Calculations on the point defect In_Sc^× (site 2 of 2) in GaIn3Sc2N6 (space group Pm) (24-atom supercell, referenced to the pure elements) with PET-OMat-S (machine-learned potential) yield a formation energy of 4.35 eV. Calculations on the point defect Y_Pd^× in Ga2PdY (space group Cmcm) (32-atom supercell, referenced to the pure elements) with LDA (remark: doubtful: it includes the strain energy of another functional's geometry) yield a formation energy of 2.42 eV. With r2SCAN+D3(BJ)-ATM, we obtain for a neutral Cd vacancy (next to 1 S and 3 Se) in Cd3ZnSSe3 (space group Amm2) (32-atom cell, from the pure elements) a formation energy of 3.96 eV. With HSE06+D3(BJ), we obtain for a neutral Ga-on-Te antisite (site 1 of 4) in InGa3Te2Se2 (space group P3m1) (48-atom cell, from the pure elements) (remark: doubtful: it includes the strain energy of another functional's geometry) a formation energy of 2.71 eV. Calculations on the point defect S_Pt^× in PtTiS4 (space group P-3m1) (36-atom supercell, referenced to the pure elements) with r2SCAN+rVV10 yield a formation energy of 2.58 eV. Calculations on the point defect V_Ge^× (site 6 of 6) in Ge5Si2 (space group Imm2) (Ge-rich limit, 28-atom supercell) with MS2 (remark: doubtful: it includes the strain energy of another functional's geometry) yield a formation energy of 2.88 eV. Calculations on a neutral O vacancy (next to 1 Al and 2 Nb) in AlNbO4 (space group P21212) (24-atom cell, from the pure elements) with optB88-vdW yield a formation energy of 6.68 eV. Calculations on the point defect V_Cs^× in CsHSe (space group P-1) (36-atom supercell, referenced to the pure elements) with LDA (remark: doubtful: it includes the strain energy of another functional's geometry) yield a formation energy of 3.62 eV.